At the BEEF-vdW on rev-vdW-DF2 geometries level, an ordered monolayer of the alcohol C10H5F17O (R-OH → RO* + ½ H2, R = 1H,1H,2H,2H-perfluorodecyl) on (0001) face of bare ruthenium (2.65 molecules per square nanometre, with 1 in the computational cell) (remark: this kind of calculation missed its lab check; such changes were mostly too negative) shows a ΔΦ of -0.59 eV.
According to r2SCAN+rVV10 on rev-vdW-DF2 geometries, an ordered monolayer of the alkyne C12H5F17 (R-C≡CH → RCC* + ½ H2, R = 1H,1H,2H,2H-perfluorodecyl) on (100) face of bare copper (2.25 molecules per square nanometre, with 1 in the computational cell) (remark: this kind of calculation missed its lab check; such changes were mostly too negative) has a ΔΦ of -0.30 eV.
According to rev-vdW-DF2, an ordered monolayer of the amine C6H7N (R-NH2 → RNH2*, R = phenyl) on (111) face of bare platinum (5 molecules per square nanometre, with 2 in the computational cell) (remark: this kind of calculation missed its lab check; such changes were mostly too negative; not every molecule is bonded to the surface) has a ΔΦ of -2.11 eV.
According to rev-vdW-DF2, an ordered monolayer of the alkyne C14H26 (R-C≡CH → RCC* + ½ H2, R = dodecyl) on clean (110) facet of NiAl (4.33 molecules per square nanometre, with 1 in the computational cell) (remark: this kind of calculation missed its lab check; such changes were mostly too negative) has a ΔΦ of -1.38 eV.
At the BEEF-vdW on rev-vdW-DF2 geometries level, an ordered monolayer of the carboxylic acid C9H18O2 (R-COOH → RCOO* + ½ H2, R = octyl) on (111) face of bare iridium (3.93 molecules per square nanometre, with 1 in the computational cell) (remark: this kind of calculation missed its lab check; such changes were mostly too negative) shows a ΔΦ of -1.93 eV.
According to BEEF-vdW on rev-vdW-DF2 geometries, an ordered monolayer of the alcohol C4H10O (R-OH → RO* + H*, R = butyl, H* on a surface anion) on clean monoclinic ZrO2(001) (3.73 molecules per square nanometre, with 1 in the computational cell) (remark: this kind of calculation missed its lab check; such changes were mostly too negative; the surface may rebuild to a lower form) has a change in work function after coating, taken as the vacuum-level step with band bending neglected of -1.23 eV.
At the r2SCAN+rVV10 on rev-vdW-DF2 geometries level, an ordered monolayer of the sulfonic acid C4H10O3S (R-SO3H → RSO3* + H*, R = butyl, H* on a surface anion) on bare tetragonal SrTiO3(001), TiO2-ended (4.95 molecules per square nanometre, with 3 in the computational cell) (remark: this kind of calculation missed its lab check; such changes were mostly too negative) shows a change in work function after coating, taken as the vacuum-level step with band bending neglected of -0.06 eV.
According to rev-vdW-DF2, an ordered monolayer of the alkyne C8H6 (Si-H* + R-C≡CH → Si-CH=CHR*, R = phenyl) on Si(110), with one H on each top Si atom (4.79 molecules per nm², 2 per cell) (remark: this kind of calculation missed its lab check; such changes were mostly too negative) has a change in work function after coating, taken as the vacuum-level step with band bending neglected of -0.96 eV.
At the r2SCAN+rVV10 on rev-vdW-DF2 geometries level, an ordered monolayer of the alkyne C6H10 (R-C≡CH → RCC* + ½ H2, R = butyl) on bare Ta(110) (5.21 molecules per nm², 2 per cell) (remark: this kind of calculation missed its lab check; such changes were mostly too negative) shows a ΔΦ of -0.99 eV.
According to BEEF-vdW on rev-vdW-DF2 geometries, an ordered monolayer of the carboxylic acid C8H8O2 (R-COOH → RCOO* + ½ H2, R = benzyl) on (111) face of bare rhodium (4.02 molecules per square nanometre, with 2 in the computational cell) (remark: this kind of calculation missed its lab check; such changes were mostly too negative) has a ΔΦ of -1.10 eV.
According to optB88-vdW on rev-vdW-DF2 geometries, an ordered monolayer of the carboxylic acid C7H6O2 (R-COOH → RCOO* + ½ H2, R = phenyl) on (0001) face of bare rhenium (3.81 molecules per square nanometre, with 2 in the computational cell) (remark: this kind of calculation missed its lab check; such changes were mostly too negative; noisy by about 0.05 eV; a ring has leant over, and binds through its carbons) has a ΔΦ of -1.44 eV.
According to BEEF-vdW on rev-vdW-DF2 geometries, an ordered monolayer of the carboxylic acid C19H38O2 (R-COOH → RCOO* + H*, R = octadecyl, H* on a surface anion) on bare rutile SnO2(110) (4.66 molecules per nm², 2 per cell) (remark: this kind of calculation missed its lab check; sensitive to the slab's thickness; such changes were mostly too negative; not every molecule is bonded to the surface; protons moved, so the layer isn't quite the equation's product) has a change in work function after coating, taken as the vacuum-level step with band bending neglected of -2.02 eV.
According to r2SCAN+rVV10 on rev-vdW-DF2 geometries, an ordered monolayer of the thiol C11H25NS (R-SH → RS* + ½ H2, R = 11-aminoundecyl) on (111) face of bare silver (3.97 molecules per square nanometre, with 2 in the computational cell) (remark: this kind of calculation missed its lab check; without the metal adatoms that real thiolates bind; such changes were mostly too negative) has a ΔΦ of -0.63 eV.
According to rev-vdW-DF2, an ordered monolayer of the sulfonic acid C18H38O3S (R-SO3H → RSO3* + H*, R = octadecyl, H* on a surface anion) on clean (100) facet of MgO (3.79 molecules per square nanometre, with 1 in the computational cell) (remark: this kind of calculation missed its lab check; such changes were mostly too negative) has a change in work function after coating, taken as the vacuum-level step with band bending neglected of 0.84 eV.
According to optB88-vdW on rev-vdW-DF2 geometries, an ordered monolayer of the thiol C6H5F9S (R-SH → RS* + ½ H2, R = 1H,1H,2H,2H-perfluorohexyl) on clean (110) facet of RuAl (3.19 molecules per square nanometre, with 2 in the computational cell) (remark: this kind of calculation missed its lab check; r2SCAN+rVV10's magnetism here may be an artefact; such changes were mostly too negative; noisy by about 0.05 eV) has a ΔΦ of 0.28 eV.
According to r2SCAN+rVV10 on rev-vdW-DF2 geometries, an ordered monolayer of the thiol C11H24S (R-SH → RS* + H*, R = undecyl, H* on a surface anion) on clean wurtzite ZnO(10-10) (3.98 molecules per square nanometre, with 2 in the computational cell) (remark: this kind of calculation missed its lab check; such changes were mostly too negative) has a change in work function after coating, taken as the vacuum-level step with band bending neglected of -0.70 eV.